Computed values

With DFT-HSE06, we obtain for the point defect Si_{i} in 4H-carborundum (4H polytype, charge -1, spin 1/2, about C1 symmetry, nucleus: Si with 2 C at 1.79 to 1.85 Å and 3 Si at 2.04 to 2.48 Å, part of the defect and with the most spin) (remark: this charge is never the stable one; the isotropic part lacks core polarization) a principal ²⁹Si hyperfine value (smallest in size) of -147 MHz, a principal ²⁹Si hyperfine value (middle in size) of -147 MHz and a principal ²⁹Si hyperfine value (largest in size) of -315 MHz. Calculations on Cu on Si's site in diamond cubic Si (space group Fd-3m) (charge +1, spin 1, about C3v symmetry, nucleus: Si with 4 Si at 2.35 to 2.36 Å, 5.94 Å from the atom with the most spin, mean of 6 alike) with DFT-HSE06 (remark: the ground state is unsure; the isotropic part lacks core polarization) yield a principal ²⁹Si hyperfine value (smallest in size) of -3.98 MHz, a principal ²⁹Si hyperfine value (middle in size) of -4.17 MHz and a principal ²⁹Si hyperfine value (largest in size) of -11.0 MHz. With DFT-HSE06, we obtain for the point defect Sn_{Si} in β-trisilicon tetranitride (charge -1, spin 1/2, about Cs symmetry, nucleus: Si with 4 N at 1.69 to 1.77 Å, 3.0 Å from the atom with the most spin, mean of 2 alike) (remark: this charge is never the stable one; the isotropic part lacks core polarization) a principal ²⁹Si hyperfine value (smallest in size) of -1.02 MHz, a principal ²⁹Si hyperfine value (middle in size) of -1.43 MHz and a principal ²⁹Si hyperfine value (largest in size) of -4.10 MHz. With DFT-HSE06, we obtain for the point defect Y_{Si} in α-quartz silicon(IV) oxide (charge +1, spin 1, about C1 symmetry, nucleus: Si with 4 O at 1.60 to 1.66 Å, 1.66 Å from the atom with the most spin) (remark: a lower, rearranged state exists; the isotropic part lacks core polarization) a principal ²⁹Si hyperfine value (smallest in size) of 17.5 MHz, a principal ²⁹Si hyperfine value (middle in size) of 18.2 MHz and a principal ²⁹Si hyperfine value (largest in size) of 19.8 MHz.